With DFT-HSE06, we obtain for a F_{O}-N_{O} pair in ferroelectric orthorhombic hafnia (charge +1, spin 1/2, on the O site with 3 Hf at a mean 2.10 Å and the O site with 3 Hf at a mean 2.10 Å, about C1 symmetry, nucleus: Hf with 5 O at 2.03 to 2.20 Å, 1 N at 2.16 Å and 1 F at 2.34 Å, 2.16 Å from the atom with the most spin) (remark: the electron may be partly the host's own) a net spin within the atom's Voronoi cell of -0.007 electrons, a net s-electron spin within the atom's projector augmented-wave sphere of -0.001 electrons and an integrated d spin density inside the atomic PAW sphere of -0.010 electrons.
Calculations on O on C's site next to Ti on Si's site in 4H-SiC in P63mc (4H polytype, charge -1, spin 1/2, on the hexagonal site of C and the quasi-cubic site of Si, about Cs symmetry, nucleus: Si with 4 C at 1.84 to 1.89 Å, 3.32 Å from the atom with the most spin, mean of 2 alike) with PBEsol on HSE06 geometries yield a net spin within the atom's Voronoi cell of 0.009 electrons.
With r2SCAN on HSE06 geometries, we obtain for the point defect Cᵢ in diamond-cubic germanium in Fd3̄m (at the measured lattice, charge +1, spin 1/2, about C2v symmetry, nucleus: Ge with 4 Ge at 2.43 to 2.45 Å, 5.54 Å from the atom with the most spin, mean of 4 alike) a net spin within the atom's Voronoi cell of 0.011 electrons.
Calculations on Te on Si's site next to Zn on Si's site in diamond cubic Si in Fd-3m (charge +1, spin 1/2, about Cs symmetry, nucleus: Zn with 3 Si at 2.32 to 2.39 Å and 1 Te at 2.69 Å, part of the defect, 2.39 Å from the atom with the most spin) with r2SCAN on HSE06 geometries (remark: probably depends on the cell's size) yield a net spin within the atom's Voronoi cell of 0.087 electrons.